{"compound": "Y4Bi3Sb", "space_group": "Cmmm", "method": "PET-OMat-S (machine-learned potential)", "shear modulus (Hill average) [GPa]": 27.20, "Young's modulus (Hill average) [GPa]": 69.40, "Poisson's ratio (Hill average)": 0.276, "longitudinal speed of sound in a polycrystal [km/s]": 3.466, "transverse speed of sound in a polycrystal [km/s]": 1.929, "elastic Debye temperature [K]": 202.8}
{"compound": "Cu4SnSb", "space_group": "R-3m", "method": "DFT-r2SCAN", "lowest optical phonon at the zone centre (negative if imaginary) [cm⁻¹]": 19.65}
{"compound": "CaZn4Se5", "space_group": "I-4m2", "method": "DFT-r2SCAN", "volume [Å³/atom]": 24.9}
{"compound": "YAu2In", "space_group": "Fm-3m", "system": "lattice parameters set to ZrAu2In values", "method": "SCAN", "remark": "doubtful", "mean Fermi velocity [10⁵ m/s]": 9.139}
{"compound": "Ba2HfTiRh2Sb4", "space_group": "C222", "method": "PET-OMAD-S (machine-learned potential)", "shear modulus (Hill average) [GPa]": 16.63, "Young's modulus (Hill average) [GPa]": 45.70, "Poisson's ratio (Hill average)": 0.374, "longitudinal speed of sound in a polycrystal [km/s]": 3.270, "transverse speed of sound in a polycrystal [km/s]": 1.466, "elastic Debye temperature [K]": 167.0}
{"compound": "CaSc2O4", "space_group": "P21/m", "method": "rigid-ion Morse (force field)", "shear modulus (Hill average) [GPa]": 52.50, "Young's modulus (Hill average) [GPa]": 138.6, "Poisson's ratio (Hill average)": 0.320, "longitudinal speed of sound in a polycrystal [km/s]": 7.521, "transverse speed of sound in a polycrystal [km/s]": 3.867, "elastic Debye temperature [K]": 546.8}
{"compound": "Sn4SSeTe2", "space_group": "R3m", "system": "biaxially strained by +2.4% in the (11-20) plane", "method": "DFT-PBEsol", "remark": "doubtful: the cells may differ in a second way, such as a distortion that only some of them made, so their differences needn't come from the stated change", "lowest optical phonon at the zone centre (negative if imaginary) [cm⁻¹]": 42.27}
{"compound": "HfThBr8", "space_group": "I-4m2", "method": "PET-MAD-S 1.6 (machine-learned potential)", "remark": "without LO-TO splitting", "top optical phonon [cm-1]": 219}
{"compound": "Ba2Ca2SbTe2Cl", "space_group": "I4/mmm", "method": "DFT-HSE06", "calculated band gap [eV]": 1.37}
{"compound": "MgHgO2", "space_group": "R-3m", "system": "uniaxial strain ∥ [0001]: -1.2%", "method": "SevenNet-0 (machine-learned potential)", "volume [Å³/atom]": 13.9}
{"compound": "mercury(II) cyanamide (HgCN2)", "space_group": "P21/c", "system": "biaxially strained by -1.5% in the (010) plane", "method": "rVV10", "lowest optical phonon at the zone centre (negative if imaginary) [cm⁻¹]": 30.81}
{"compound": "VFeCoGa", "space_group": "F-43m", "system": "-0.8% biaxial strain in the (001) plane", "method": "PBEsol+SOC", "net moment [μB/atom]": 0.24}